Calculated properties

[r2SCAN+rVV10] OH-terminated α-cristobalite SiO2(101) with 4.9 single Si-OH groups per nm², band of the O-H stretch of weakly hydrogen-bonded OH bonded to Si (3 modes per cell) at the reacting site before the step La-O-H* + HfCl4 → La-O-HfCl3* + HCl (earlier: LaCp3 binds at O-H and loses Cp as CpH, then H2O replaces the grafted group's Cp with OH, releasing CpH (twice)), lateral cell size 1.6 nm² (remark: such values missed their lab check in r2SCAN+rVV10; other bonds also changed, which the equation doesn't show; rough for a hydrogen-bonded group): anharmonic wavenumber (Morse estimate) = 3569 cm-1
[DD-r2SCAN] monoclinic zirconium oxide, Y–Nb complex (YZr–NbZr), lowest-energy configuration for each charge state (remark: not checked against measurements): relaxation volume (charge 0) = 2.1 Å³, slope of the formation energy with tensile biaxial strain in the (001) plane (charge 0) = -27 meV/%, slope of the formation energy with tensile strain under uniaxial stress along [100] (charge 0) = -10 meV/%
[r2SCAN on HSE06 geometries] elemental silicon, Ga–Au complex (GaSi–AuSi), charge -1, spin 1/2, about Cs symmetry, nucleus: Si with 3 Si at 2.32 to 2.36 Å and 1 Au at 2.36 Å, 4.1 Å from the atom with the most spin: net spin on the atom (in its Voronoi cell) = -0.001 electrons
[rev-vdW-DF2//r2SCAN+rVV10] H-covered Ru(10-10) at a coverage of 26.2 H atoms/nm², starting from the clean surface, removal of one surface atom as RuH2(g), lateral cell area of 0.92 nm² (remark: not checked against measurements; an upper bound; its electronic state is in doubt; r2SCAN+rVV10's magnetism here may be an artefact): removal energy (at the easiest site found, with any ligands taken from the surface) = 6.55 eV
[harmonic transition-state theory on RPBE//rev-vdW-DF2] reaction Ir(C2H4)2(acac)* → Ir(C2H4)(acac)* + C2H4* on Ir(211) precovered with 4.4 Al per nm², 1.82 nm² cell, acac: acetylacetonate (remark: an adsorbed state may be short-lived; DFT didn't follow the whole path; may be too fast, as any rise to the separated fragments isn't counted): log10 of the forward rate constant in s⁻¹ (200 °C) = 7.3, log10 of the forward rate constant in s⁻¹ (300 °C) = 8.5, log10 of the forward rate constant in s⁻¹ (400 °C) = 9.4
[binary-encounter-Bethe (BEB) theory on G0W0 levels//ωB97X-D3(BJ)] gaseous SiMeF3, name: trifluoro(methyl)silane (remark: not checked against measurements): electron-impact ionization rate coefficient (Maxwellian electrons, kT = 2 eV) = 2.6e-17 m³/s, electron-impact ionization rate coefficient (Maxwellian electrons, kT = 3 eV) = 4.3e-16 m³/s, electron-impact ionization rate coefficient (Maxwellian electrons, kT = 5 eV) = 4.8e-15 m³/s, electron-impact ionization rate coefficient (Maxwellian electrons, kT = 10 eV) = 3.8e-14 m³/s
[r2SCAN+rVV10//rev-vdW-DF2] reaction Si3H8* → SiH3SiH2* + SiH3* on Co/Si-terminated CoSi(100) precovered with 0.6 iPr-dad per nm², 1.56 nm² cell, iPr-dad: 1,4-diisopropyl-1,4-diazabutadiene (remark: the same calculation in rev-vdW-DF2 missed its lab check on clean surfaces' barriers; the energy of spin polarization is rev-vdW-DF2's; the slab's lower magnetic state isn't used): reverse activation barrier from the separately adsorbed products = 1.20 eV
[r2SCAN+rVV10] a 2-atom Mg cluster on monolayer 1T-HfS2, lowest flat-lying form (remark: the program warned about an electronic state): shortest Mg-Mg distance within the cluster = 3.15 Å, shortest distance to a surface S atom = 2.52 Å, net Bader charge on the cluster = 2.29 e, net Hirshfeld spin moment on the cluster = 0.0 μB, adhesion energy against the free cluster frozen in this shape (positive if bound) = 2.61 eV
[r2SCAN+rVV10] TiSi2(C54)(001), rearranged from the bare surface, at 3.8 adsorbed S per nm², lateral cell area of 1.57 nm² (remark: a rebuilt layer, which a real surface needn't reach): mean Bader charge before the modification (surface Si bonded to 1 S of the added atoms) = -0.63 e, mean Bader charge after the modification (surface Si bonded to 1 S of the added atoms) = 0.01 e, mean length of the intact back bonds to Si, Ti before the modification (surface Si bonded to 1 S of the added atoms) = 2.569 Å, mean length of the intact back bonds to Si, Ti after the modification (surface Si bonded to 1 S of the added atoms) = 2.579 Å
[optB88-vdW//rev-vdW-DF2] AlI3 on Al/Ni-terminated NiAl(110) with preadsorbed acac (2.4 nm⁻²), 1.64 nm² cell, acac: acetylacetonate (remark: the same calculation in rev-vdW-DF2 missed its lab check on clean surfaces; it may split as it lands; the clean surface's cell may differ in width): change in adsorption energy from the clean surface (positive if weaker) = 0.46 eV
[r2SCAN-D4//ωB97X-D3(BJ)] gas-phase dissociative ionization e⁻ + SbH2(NHtBu) → SbH(NHtBu) + H⁺ + 2 e⁻ (remark: not checked against measurements): thermochemical threshold energy at 0 K = 16.15 eV
[r²SCAN] amorphous indium zinc oxide with an atomic In:Zn ratio of 2:1, O atom (bonded to 2 In and 2 Zn; 3.71 Å from the defect) at an O vacancy with one H 3.3 Å away (charge -1; as H on metal; the missing O was bonded to 3 In and 1 Zn; the metals nearest to the vacant site are In at 1.8 Å, In at 1.9 Å, In at 2.0 Å, In at 3.4 Å and In at 3.5 Å) (remark: not checked against measurements; a learned potential made the glass; metals trap two of the electrons, and in HSE06 such forms are almost never as stable as charge +1; without the cell's charged background, about 0.2 eV higher per unit of positive charge; with the core hole its sign may differ): initial-state O 1s binding-energy shift (relative to its element's mean in the defect-free film) = -0.10 eV, initial-state O 1s binding-energy shift (relative to the same atom without the defect) = 0.05 eV
[r²SCAN] zirconium orthosilicate (I41/amd, no. 141), Li at the Si position (LiSi) (remark: this charge state isn't settled): local moment on the Li atom (charge +2, in its PAW sphere) = 0.00 μB, local moment on the Li atom (charge 0, in its PAW sphere) = 0.00 μB
[DD-r2SCAN] corundum (aluminium oxide), vacancy–La complex (VO–LaAl), μ_tot(q = -1) = 1 μB, μ_tot(q = -2) = 0 μB (remark: the spin is unsure; a lower electronic state was found; such values missed their lab check): emission width at 0 K (hole capture at charge -2) = 0.67 eV
[DD-PBE0 on HSE06 geometries] rutile titania, Zn at the Ti position (ZnTi), charge -1, spin 1/2, about Cs symmetry, nucleus: O with 3 Ti at 1.93 to 2.00 Å, 2.72 Å from the atom with the most spin, mean of 2 alike (remark: this charge is never the stable one): isotropic ¹⁷O hyperfine coupling a = -7.02 MHz, axial ¹⁷O hyperfine coupling b (A∥ = a + 2b) = -6.57 MHz, quadrupole coupling eQVzz/h of ¹⁷O = 1.62 MHz, net spin on the atom (in its Voronoi cell) = 0.038 electrons
[r2SCAN on HSE06 geometries] wurtzite AlN (P63mc), Ti on Al's site next to Zr on Al's site, charge 0, spin 1, about Cs symmetry, nucleus: Zr with 5 N at 2.03 to 2.70 Å, part of the defect, 2.81 Å from the atom with the most spin (remark: the ground state is unsure): net spin on the atom (in its Voronoi cell) = 0.432 electrons
[RPBE//r2SCAN+rVV10] clean GaAs(001)-c(4×4)β, reaction Sb(CH3)3(g) → Sb(CH3)2* + CH3* (dissociative adsorption) at the two atoms of one dimer (bare As and bare As), the dimer is the middle one of its block, 1.28 nm² cell (remark: not checked against measurements; one fragment hasn't reached its own site; other bonds change too): reaction energy (from the separated reactants to the product) = 1.45 eV
[PBEsol + harmonic transition-state theory on rescaled r2SCAN geometries and vibrations] tungsten mononitride (Pm-3m, no. 221), migration of the F interstitial, stable configuration: substitutional F on the N sublattice plus the ejected N atom (remark: not checked against measurements; the lowest interstitial has a host atom off its site, which may take a high barrier to reach; in the undisturbed crystal it would dissolve less, bind to vacancies much more strongly and perhaps move faster; a lower path may have been missed; most of the impurity would be trapped at vacancies, so a measured diffusivity would be lower; reaching this path from the most stable site may cost more): log10 of the diffusivity in m²/s (100 °C) = -66.0, log10 of the diffusivity in m²/s (400 °C) = -39.5, log10 of the diffusivity in m²/s (800 °C) = -27.3, log10 of the diffusion prefactor D0 in m²/s (400 °C) = -6.6
[rev-vdW-DF2 with HSE06 band edges] zinc-blende ZnS, Ta at the Zn position (TaZn), μi = μi(pure element) for every species (remark: not checked against measurements): formation energy with Fermi level in mid gap = 2.40 eV, most stable charge with Fermi level in mid gap = 1 e
[r2SCAN+rVV10] Al2SbAs (P-4m2), K on Al's site, an ordered alloy: distance from the K atom to its nearest neighbour, Sb (charge +1) = 3.06 Å, displacement of the K atom from the lattice site (charge +1) = 1.01 Å, distance from the K atom to its nearest neighbour, As (charge 0) = 2.90 Å, displacement of the K atom from the lattice site (charge 0) = 1.06 Å, distance from the K atom to its nearest neighbour, As (charge -1) = 2.90 Å, displacement of the K atom from the lattice site (charge -1) = 1.09 Å
[LDA on rescaled PBEsol geometries] Rh (Fm-3m), step along [1-12] on the (110) surface, unreconstructed, one layer high, from the vicinal (11 9 -1) surface with terraces 10.9 Å wide (remark: rough, as it depends on the slab's thickness; such dipoles came out smaller than the few measured ones): step dipole moment per period (positive if it lowers the work function) = -0.006 D
[r²SCAN] amorphous In2O3, O atom (bonded to 4 In; 3.38 Å from the defect) at an O vacancy holding two H (charge +2; as one H on metal and a hydroxyl; the missing O was bonded to 4 In; nearest metals In at 2.1 Å, In at 2.1 Å, In at 2.4 Å, In at 2.6 Å and In at 3.5 Å) (remark: not checked against measurements; a learned potential made the glass; without the cell's charged background, about 0.2 eV higher per unit of positive charge; with the core hole its sign may differ): initial-state O 1s binding-energy shift (relative to its element's mean in the defect-free film) = 0.17 eV, initial-state O 1s binding-energy shift (relative to the same atom without the defect) = 0.13 eV
[HSE] monoclinic hafnium dioxide (P21/c, no. 14), Nb–Lu complex (NbHf–LuHf), lowest-energy configuration for each charge state (remark: not checked against measurements): lowest principal value of the elastic dipole (positive if it expands the crystal) (charge 0) = -0.5 eV, middle principal value of the elastic dipole (positive if it expands the crystal) (charge 0) = 1.8 eV, highest principal value of the elastic dipole (positive if it expands the crystal) (charge 0) = 3.8 eV
[r²SCAN] amorphous mixed oxide of indium, gallium and zinc in the atomic proportions 1:4:1, O atom (bonded to 2 In and 2 Zn at 2.01 to 2.20 Å), sample 8, generated by quenching, no defect introduced (remark: such values missed their lab check; a learned potential made the glass): quadrupole coupling C_Q of ¹⁷O = 2.08 MHz, field-gradient asymmetry η = 0.35
[r2SCAN + one-dimensional multiphonon theory with HSE06 coupling] β-gallia, H–vacancy complex (H_i–V_Ga), 4-coordinate Ga site, mean Ga–O bond length 1.84 Å, spin-only moments 2 μB (charge 0) and 1 μB (charge -1), charge 0 in a higher-lying local minimum (remark: one charge is never the lowest (negative U); the spin is unsure; the host also self-traps holes; from an extrapolated curve; near or past the s-wave limit, so it only shows fast capture; such values missed their lab check badly, and real capture can be far faster): direct multiphonon capture cross-section at 300 K (hole capture at charge -1) = 1.4e-14 cm²
[LDA] perovskite CaTiO3 with 4 K for Ca and 4 Ta for Ti in 8 formula units, one quasi-random cell, stress-free (remark: not checked against measurements; the perovskite cell's tilts and polarity may come from its cation order): energy relative to 0.5 perovskite CaTiO3 + 0.5 perovskite KTaO3 = 188.9 meV per formula unit
[r2SCAN with a full core hole] amorphous indium gallium oxide with an atomic In:Ga ratio of 1:1, O atom (neighbours Ga at 1.92 Å (which has 6 O), In at 2.03 Å (4 O), In at 2.20 Å (6 O); 3.03 Å from the defect) at an O vacancy (charge 0; the missing O was bonded to 1 In and 2 Ga; nearest metals In at 1.3 Å, Ga at 1.6 Å, In at 3.5 Å, Ga at 3.5 Å and Ga at 3.5 Å) (remark: such values missed their lab check; a learned potential made the glass; includes a lasting rearrangement of the glass): shift of the onset of the O K-edge absorption (relative to the same atom without the defect) = -1.14 eV, shift of the centroid of the O K-edge absorption (relative to the same atom without the defect) = 0.07 eV
[r2SCAN + Kubo-Greenwood on PBEsol geometries] copper (Fm-3m, no. 225), randomly distributed substitutional Ti on Cu sites, N_defects/N_sites = 12.0/100, static ions, directional average: residual resistivity = 114 μΩ cm, residual resistivity per defect concentration = 9.5 μΩ cm per % of sites
[transition-state theory on r2SCAN+rVV10] (111)-oriented germanium in which every top surface atom carries one H atom, etch step (*Ge)GeHF2 + HF(g) → *GeH + GeHF3(g) (HF breaking the last Ge-Ge back bond), periodic slab with a lateral area of 1.25 nm² (remark: this method missed its lab check on barriers): log10 of the rate of crossing the barrier in s⁻¹ (from the gas at 1 Torr, per free site, 25 °C) = -18.9, log10 of the rate of crossing the barrier in s⁻¹ (from the gas at 1 Torr, per free site, 250 °C) = -9.4, log10 of the rate of crossing the barrier in s⁻¹ (from the gas at 1 Torr, per free site, 600 °C) = -4.3, log10 of the rate constant of crossing the barrier in s⁻¹ (from the adsorbed state, 25 °C) = -15.4, log10 of the rate constant of crossing the barrier in s⁻¹ (from the adsorbed state, 250 °C) = -3.6, log10 of the rate constant of crossing the barrier in s⁻¹ (from the adsorbed state, 600 °C) = 2.8
[r2SCAN+rVV10] a shorted capacitor of polar (Pca21) HfO2 (001) between W(110) electrodes, 8 cation planes thick, bcc W strained to fit the film, abrupt single-domain model, polarization counted from cubic fluorite, with 1/2 O removed and 1/2 N added for each outermost cation at its top interface, polarized away from the top interface (remark: not checked against measurements): out-of-plane zero-field polarization of the structure in the film's middle (counted from cubic fluorite) = 59.4 μC/cm², electric displacement field in the film's middle = 60.9 μC/cm², out-of-plane strain in the film's middle (relative to the bulk at the same in-plane lattice) = -0.3 %, mean out-of-plane polar cation-anion offset in the bulk = 0.29 Å
[HSE] 4H-carborundum, Ti–Ga complex (TiSi–GaSi), 4H polytype, charge 0, spin 1/2, on the hexagonal site of Si and the quasi-cubic site of Si, about Cs symmetry, nucleus: Si with 4 C at 1.85 to 1.90 Å, 1.85 Å from the atom with the most spin, mean of 2 alike (remark: probably depends on the cell's size; the isotropic part lacks core polarization): isotropic ²⁹Si hyperfine coupling a = 13.7 MHz, axial ²⁹Si hyperfine coupling b (A∥ = a + 2b) = -0.20 MHz
[rev-vdW-DF2] cyclo[C(CH2CH3)(SiH3)CHCHCHCH](ad) → C2H5C5H4(ad) + SiH3(ad) on CoSi2(110) (Co/Si termination) (remark: a lower path, on which other bonds change too, may exist; it probably has a faster way to split): C-Si distance in the transition state (breaking bond) = 2.93 Å, magnitude of the transition state's imaginary frequency (rigid slab) = 379 cm-1, net Bader charge on the adsorbate in the transition state = -2.19 e, zero-point correction to the forward barrier = -0.12 eV